Computed values

Crystal & Symmetry & Case & Method & Remark & Result \\
\hline
Al-doped zinc-blende Ga0.75Sc0.25N (25% of cations replaced) & - & stress-free, Ga24Sc12Al12N48 SQS supercell, one configuration & DFT-PBEsol & - & lattice constant a 4.554 angstrom \\
(01-12) surface of α-AlF3 at its pentacoordinate site & - & ligand transfer F* + TiCl4 → Cl* + TiFCl3, which hands Cl to a top Al atom (originally bonded to 5 F), periodic surface cell, 1.92 nm² in area & r2SCAN+rVV10 & the saddle may be that of another motion & Bader charge on the reacting Al atom in the transition state 2.63 e; Bader charge on the reacting F atom in the transition state -0.76 e; Bader charge on the reacting Ti atom in the transition state 2.11 e; Bader charge on the reacting Cl atom in the transition state -0.81 e \\
interstitial hydrogen near the SiO2-on-Si0.75Ge0.25(110) interface, Si0.75Ge0.25 strained to Si & - & z = 5.2 Å into a-SiO2 (z = 0 at interface 2), nearest bonded atoms 1 O at q = +1 and 1 Si at q = -1 & TASK & one site in one model; shallow levels aren't counted; its depth differs with its charge & thermodynamically stable charge state for EF at the Si0.75Ge0.25 valence band maximum 1 e; most stable defect charge when the Fermi energy is at the bottom of the Si0.75Ge0.25 conduction band -1 e \\
zinc-blende SiGe & - & V_Ge, an ordered alloy, charge -3, spin 1/2, about C2v symmetry, nucleus: Ge with 4 Si at 2.41 to 2.46 Å, 4.35 Å from the atom with the most spin, mean of 4 alike & DD-PBE0 on HSE06 geometries & a lower, rearranged state exists; the state is in doubt & net unpaired spin inside the atomic Voronoi polyhedron 0.012 electrons \\
ZnO (hexagonal, P63mc) with 6.25% Br occupancy on the O site (2.6×10²¹ cm⁻³) & - & periodically repeated neutral dopants, lattice constants fixed at the undoped r2SCAN values, no SOC & HSE06 on r2SCAN geometries & this method missed its lab check & m_opt,∥c (undoped host, RBA, matched electron concentration) 0.538 m_e; free-carrier optical mass for light polarized perpendicular to c (rigid-band host, equal electron concentration) 0.557 m_e \\
unimolecular gas-phase decomposition of AlF(NH2) to AlF + NH2 & - & - & ωB97M-V//ωB97X-D3(BJ) & not checked against measurements & bond dissociation energy (BDE) at 0 K 2.15 eV \\
dissociation of adsorbed AlHF2 into AlHF* and F* on Al-terminated RuAl(100) & - & - & harmonic transition-state theory on RPBE//rev-vdW-DF2 & - & 200 °C forward rate constant, log10(k/s⁻¹) 3.8; 300 °C forward rate constant, log10(k/s⁻¹) 5.4; 400 °C forward rate constant, log10(k/s⁻¹) 6.5; 300 °C reverse rate constant per site at unit coverages, log10(k/s⁻¹) 7.9; common logarithm of the reaction probability per molecule striking the surface from the gas at 300 °C 0.0 \\
beta-silicon nitride & P6_3/m, no. 176 & Sb_Si, direction-averaged, defect charge +1, carrier-phonon scattering not included & HSE06 (partly with r2SCAN force constants) + T-matrix and Boltzmann transport & the same calculation in r2SCAN missed its lab check on dopants that give free carriers; the defect's scattering is probably a little low; may not be converged in the phonon mesh; this method makes the pure crystal's conductivity far too high & phononic thermal conductivity at room temperature with 1 × 10¹⁷ defects per cubic centimeter 203 W/(m K); lattice thermal conductivity at room temperature for a defect concentration of 1 × 10¹⁸ cm⁻³ 195 W/(m K); κ_lat(300 K) at a defect concentration of 1×10¹⁹ cm⁻³ 152 W/(m K); lattice thermal conductivity (LTC) with 1 × 10^20 defects/cm^3 at room temperature 72.3 W/(m K) \\
hexagonal Mg1 Pd1 Y1 & P-62m, no. 189 & geometry optimized at the r²SCAN level & HSE06 + Boltzmann transport with a constant mean free path & not checked against measurements & Δρ⊥/ρ0 (orbital, averaged over three axes, Bλ = 100 T·nm) 3.6 %; Δρ⊥/ρ0 (orbital, averaged over three axes, Bλ = 1000 T·nm) 65 %; orbital magnetoresistance with field parallel to current (average of three axes, B times mean free path = 100 T nm) 2.2 %; orbital magnetoresistance with field parallel to current (average of three axes, B times mean free path = 1000 T nm) 32 % \\
NH3 adsorbed on α-quartz SiO2(10-10) with 7.6 vicinal silanols per nm² & - & coverage 0.76 × 10¹⁴ cm⁻², molecular state & r2SCAN+rVV10 & - & surface deformation energy 0.34 eV; adsorbate strain energy (distortion/interaction analysis) 0.00 eV; adsorbate-surface interaction energy relative to the deformed fragments -1.09 eV; nonlocal vdW term of the adsorption energy -0.10 eV; change in zero-point vibrational energy on adsorption 0.11 eV; maximum harmonic frequency of the adsorbate 3594 1/cm \\
Ru at the coincidence interface of Cu(111) with Ta-terminated trigonal Ta2N(0001) & - & one solute atom per 0.72 nm², matched at 13:9 surface cells, rotated by 13.9°, Ta2N strained by -1.2% and -1.2% & DFT-r2SCAN & this method missed its lab check; an idealized interface, with no sites tried inside the Ta2N; the conductor would break within itself first & Rice-Wang ΔW_sep per solute, solute retained on the cleaved Ta2N surface (< 0 embrittling) -0.14 eV; W_sep(segregated) − W_sep(clean) per unit area, solute on the Ta2N fracture surface -0.03 J/m2 \\
Al2O3/Al0.25Ga0.75N(0001) & - & mean line of the regular N atoms inside the Al0.25Ga0.75N in a stack & PBEsol on HSE06 geometries & one small model of the interface; the glass has partly ordered & 1σ site-to-site variation in initial-state ΔBE(N 1s) 0.15 eV \\
(30-35) twin in WC-type TaN & - & - & RPBE & not checked against measurements; a lower structure may exist & grain boundary energy 1.864 J/m2 \\
aluminum nitride & - & La_Al & DFT-HSE06 & - & luminescence band width at room temperature for capture of an electron by the defect with charge +1 0.60 eV \\
amorphous InGaZnO4 & - & O atom (bonded to 1 Ga and 2 Zn; to 1 In, 1 Ga and 1 Zn without the defect; 1.90 Å from the defect) at interstitial H (charge -1; as a hydroxyl; nearest metals Ga at 2.4 Å, Zn at 2.6 Å, In at 2.8 Å, Ga at 3.1 Å and Zn at 3.3 Å) & HSE06 on r2SCAN geometries & such values missed their lab check; a learned potential made the glass; metals trap two of the electrons, and in HSE06 such forms are almost never as stable as charge +1; includes a lasting rearrangement of the glass & oxygen-17 quadrupolar coupling C_Q 4.03 MHz \\
bare (110) face of molybdenum & - & reaction Mo(cht)(CO)3 → Mo(cht)(CO)2* + CO* (Mo(cht)(CO)3 = tricarbonyl(cycloheptatriene)molybdenum) at a full inhibitor layer of 3-hexyne (bound by hexyne → C6H9* + ½ H2; 3.3 per nm²), less one molecule per cell,, 1.54 nm² of surface per supercell & r2SCAN+rVV10 & not checked against measurements; a spectator ligand has slipped on or left its metal & final-state energy with products adsorbed, relative to reactants at infinite separation -3.09 eV \\
Hf0.5Zr0.5O2 (polar orthorhombic Pca2₁) doped with Y on 12.5% of the cation sublattice and charge-balanced by vacancies on 3.12% of O sites & - & single-domain (111) epitaxial film at 0% in-plane biaxial strain, single Hf14Zr14Y4O62 SQS, 1 ∥ long axis, 3 ∥ polarization defined relative to the fluorite phase & DFT (LDA) & not checked against measurements & elastic tensor component C11 350 GPa; elastic tensor component C22 395 GPa; elastic tensor component C33 397 GPa; elastic tensor component C23 142 GPa; elastic tensor component C13 130 GPa; elastic tensor component C12 157 GPa \\
bare NiSi(010), in the setting Pnma, whose b is the shortest axis & - & reaction BuSH → SBu* + H* (by S-H scission; BuSH = butanethiol), 1.13 nm² cell & optB88-vdW//r2SCAN+rVV10 & not checked against measurements; the slab has a lower form & final-state energy with products adsorbed, relative to reactants at infinite separation -2.26 eV \\
amorphous multicomponent oxide with In, Ga and Zn cations in a mole ratio of 1:3:2 & - & Ga atom (bonded to 4 O; 3.42 Å from the defect) at an O vacancy (charge 0; the missing O was bonded to 1 In, 1 Ga and 2 Zn; nearest metals Ga at 1.4 Å, Zn at 1.4 Å, In at 2.5 Å, Zn at 2.7 Å and Zn at 3.4 Å) & DFT-r2SCAN & not checked against measurements; a learned potential made the glass; with the core hole its sign may differ & initial-state Ga 1s binding energy relative to the average for gallium in the defect-free film 0.10 eV; Ga 1s BE shift (initial state only, same atom, defective minus pristine) -0.09 eV \\
Si(001)-(2×1):H surface, apart from the reacting sites & - & reaction BH2* + H* → BH* + H2(g) (elimination from an adsorbed fragment; the group's H leaves with the other site's H) at the two atoms of one dimer (Si-BH2 and Si-H), slab model with a 2.36 nm² lateral cell & ωB97M-V//r2SCAN+rVV10 & not checked against measurements & ΔE‡ 3.15 eV \\
the gas-phase reaction Pt(dmp)2 → Pt(dmp) + dmp & - & dmp: 3-dimethylaminopropyl & ωB97M(2)//PBE0-D3(BJ) & not checked against measurements & enthalpy of bond dissociation at 298 K 448.1 kJ mol⁻¹ \\
Ga2O3 in the amorphous state & - & O atom (bonded to 3 Ga; 3.73 Å from the defect) at an O vacancy (charge +2; the missing O was bonded to 3 Ga; nearest metals Ga at 2.0 Å, Ga at 2.1 Å, Ga at 2.7 Å, Ga at 3.0 Å and Ga at 3.0 Å) & DFT-r2SCAN & not checked against measurements; a learned potential made the glass; without the cell's charged background, about 0.2 eV higher per unit of positive charge; with the core hole its sign may differ & initial-state O 1s binding energy relative to the average for oxygen in the defect-free film -0.27 eV; O 1s BE shift (initial state only, same atom, defective minus pristine) -0.39 eV \\
amorphous indium zinc oxide with an atomic In:Zn ratio of 1:1 & - & metal atom (of those within 4 Å) whose 1s level changes most at interstitial H (charge +1) & LAK on r2SCAN geometries & such values missed their lab check, which had only other elements; a learned potential made the glass; most sites include a lasting rearrangement of the glass & unsigned ¹¹⁵In QCC (C_Q), avg. of 8 In sites 171 MHz; min abs(C_Q) for ¹¹⁵In over 8 sites where that atom is In 56 MHz; largest ¹¹⁵In NMR quadrupolar coupling magnitude C_Q among 8 sites where the atom in question is indium 318 MHz; SD (1σ) of abs(C_Q) for ¹¹⁵In over 8 In sites 87 MHz; absolute value of C_Q(¹¹⁵In), averaged over the 4 sites with 5-fold oxygen coordination 236 MHz; absolute value of C_Q(¹¹⁵In), averaged over the 4 sites with 6-fold oxygen coordination 105 MHz \\
hexagonal ruthenium & P6_3/mmc, no. 194 & decohesion between adjacent (0001) planes & DFT-r2SCAN & this method missed its lab check; leaves out plastic flow and lattice trapping & mode I Griffith fracture toughness 1.82 MPa m^0.5 \\
gas-phase reaction Ti(MeCp)(OiPr)3 → Ti(MeCp)(OH)(OiPr)2 + propene & - & - & PBE0-D3(BJ) & - & absolute wavenumber of the transition state's imaginary normal mode 1523 1/cm; internuclear distance of the partially broken C-H bond in the activated complex 1.272 angstrom; internuclear distance of the partially broken O-C bond in the activated complex 2.136 angstrom; O···H separation in the TS structure for the nascent bond 1.401 angstrom \\
cubic niobium & Im-3m, no. 229 & Sn solute atom at an Nb lattice site, coherent TB on (112),, after shear displacement parallel to the boundary plane, starting from the ideal structure & PBEsol on r2SCAN geometries & not checked against measurements; the reference site may not be converged & ΔE_seg (site adjacent to the fault plane, nearest position, negative = segregation favored) -0.055 eV \\
AlMe2Cl adsorbed on hydroxylated tetragonal SrTiO3(001), SrO-ended, with 3.3 OH that bridge two Sr and 3.3 lattice OH per nm² & - & coverage 0.83 × 10¹⁴ cm⁻², molecular state & RPBE-D3//r2SCAN+rVV10 & not checked against measurements; partly dissociated, with a bond stretched by over 18%; the real surface's reconstruction is left out; counts from the monomer, though the vapour can be largely dimers; the surface is metastable, as it has a lower form & E_ads (negative for stable adsorption) -2.59 eV \\
reaction SiN(C(CH3)(NCH(CH3)2))(CH(CH3)2)* → iPr-amd* + Si* on Co/Si-terminated CoSi(100) & - & iPr-amd: N,N'-diisopropylacetamidinate & r2SCAN+rVV10//rev-vdW-DF2 & not checked against measurements; the slab's lower magnetic state isn't used & reaction energy with each species adsorbed separately -0.42 eV \\
the third transition state in the aqueous cleavage of the B-O bond of B(OH)2-OB(OH)2 (a cluster model of B2O3) by HF & - & 3 further explicit waters, etchant at 1 mol/L, associative path; at this point: B-O breaks & B3LYP-D4/C-PCM & - & B–O(leaving group) distance 1.981 angstrom; imaginary frequency magnitude 194 1/cm \\
ferroelectric orthorhombic hafnium oxide & - & N_i & DD-RSH-CAM & a lower state may be missing; this method missed its lab check on levels & zero-phonon energy for electron capture at a centre of charge 0 3.63 eV; reorganisation energy λ for electron capture by a centre of charge 0 1.49 eV; emission peak energy for radiative electron capture in charge state 0 2.14 eV; luminescence band width at room temperature for capture of an electron by the defect with charge 0 0.83 eV \\
conversion of H2O2 and Si(SiH3)(OSiH3)3 to H2O and Si(OSiH3)4 in an aqueous medium & - & 1 M undissociated species in pure water, implicit solvent only & ωB97M-V/C-PCM//B3LYP-D4 & checked against only a few measurements & free-energy change ΔG from reactants to products at 25 °C -548.3 kJ mol⁻¹ \\
reaction MoF4Cl2(g) + e⁻ → MoF3Cl2⁻(g) + F(g) & - & - & r2SCAN-D4//ωB97X-D3(BJ) & not checked against measurements & thermochemical threshold at 0 K 0.39 eV \\